Computed values

Q: What does HSE06 give for an O vacancy with added 2 F near the interface of HfO2 on GaN(0001) (0.8 Å into the amorphous HfO2 from interface 1, the Ga face, (0001), of GaN against HfO2) (remark: one site in one model; includes a wider rearrangement of the stack; not checked against measurements)?
A: The binding energy against dissociation into 2 free F atoms (positive = bound), with charge 0 conserved is 10.52 eV and the Eb relative to 2 isolated F atoms (Eb > 0 if bound), EF at the conduction band minimum of GaN is 10.52 eV.

Task: estimate the r2SCAN result for an O atom (bonded to 1 In and 2 Ga; 3.27 Å from the defect) at interstitial H (charge -1; as a hydroxyl; nearest metals Ga at 2.3 Å, Ga at 2.4 Å, Ga at 2.6 Å, Ga at 3.0 Å and In at 3.3 Å) in amorphous In-Ga oxide (In:Ga = 1:2) (remark: not checked against measurements; a learned potential made the glass; metals trap two of the electrons, and in HSE06 such forms are almost never as stable as charge +1; without the cell's charged background, about 0.2 eV higher per unit of positive charge; with the core hole its sign may differ).
Answer: ΔEB(O 1s, initial state) with respect to the pristine-film O average 0.37 eV and initial-state ΔBE(O 1s) vs. the same atom without the defect 0.20 eV